Simulation summary

the gas-phase dissociation PMe2(NEtMe) → PMe(NEtMe) + CH3
functional: r²SCAN-D4//ωB97X-D3(BJ)
remark: not checked against measurements
BDE at 0 K: 2.65 eV

N2H4* dissociation to 2 NH2* on the Mo(110) surface covered with 2.9 (CH3)3CN per nm², surface cell area 1.75 nm²
functional: harmonic transition-state theory on rev-vdW-DF2
remark: this method missed its lab check on clean surfaces' barriers
log10(kf/s⁻¹) at 200 °C: 10.3
log10(kf/s⁻¹) at 300 °C: 10.8
log10(kf/s⁻¹) at 400 °C: 11.2
log10 of the reverse rate constant in s⁻¹ at 300 °C, per site at unit coverages: -15.1